DFT results

Compound	Space group	Method	Volume [Å3/atom]
Ba2Pd4AlSn	P-3m1	DFT (r2SCAN)	25.1
LaAt2Br	Cmcm, No. 63	r²SCAN+rVV10	39.3